r2SCAN+rVV10//rev-vdW-DF2 predicts that the (10-10) surface of TaSi2 [P6422] (outer planes as cut: Ta/Si2/Si/Ta2 at depths of 0.0/0.7/1.3/2.1 Å) (remark: not checked against measurements) has an E_vac − E_F of 3.89 eV. In the lab, TaSi2 (P6222) shows a work function of 4.71 eV (298 K).